Calculated properties

When the transition state of the gas-phase reaction Hf(CH3O)3Cp + Si(OH)3(Si(OH)3) → Hf(Si(OH)3)(CH3O)2Cp + Si(OH)3(OCH3) (singlet path, step 1 of 2; second reactant: a molecular model of an oxygen vacancy, which is an Si-Si bond; surface modeled: silica) is calculated with ωB97X-D3(BJ) (remark: another of the model's groups binds in the highest saddle, which may lie too low), the r_Hf–O (bond cleaved in the reaction) is 2.35 angstrom, the hafnium-oxygen bond order from Mayer analysis for the bond that the reaction breaks is 0.25, the scissile Si–Si bond distance is 2.94 angstrom, the Mayer BO for the Si-Si bond that undergoes cleavage is 0.43, the Hf-Si bond distance (bond that forms during the reaction) is 3.54 angstrom and the Mayer bond order of the new Hf–Si bond made by the reaction is 0.05.
When the second transition state in the aqueous cleavage of the Hf-O bond of HfF3-OHf(OH)3 (a cluster model of HfO2) by H3PO4 (3 further explicit waters, etchant at 1 mol/L, a path on which the metal first binds the new group; at this point: H transfer) is calculated with B3LYP-D4/C-PCM, the r(Hf–O_leaving) is 2.118 angstrom and the imaginary frequency magnitude is 959 cm-1.